DFT results

| Crystal | Case | Functional | Remark | Bader charge of the reacting Si atom at the transition state [e] | Bader charge of the reacting S atom at the transition state [e] | Bader charge of the reacting Hf atom at the transition state [e] | Bader charge of the reacting N atom at the transition state [e] |
|---|---|---|---|---|---|---|---|
| dehydrated amorphous SiO2 with 1.4 free OH groups per nm² and strained, exposed Si atoms | reaction [C4H9S]* + Hf(NMe2)4 → NMe2* + [C4H9S]Hf(NMe2)3 (Hf(NMe2)4 = tetrakis(dimethylamido)hafnium) at a full inhibitor layer of butanethiol (bound by BuSH → C4H9S* + H*; 0.7 per nm²), cell footprint 1.45 nm² | r2SCAN+rVV10 | an unconfirmed saddle; one patch of a glass that a learned potential made; the slab has a lower form | 3.22 | -0.84 | 2.40 | -1.22 |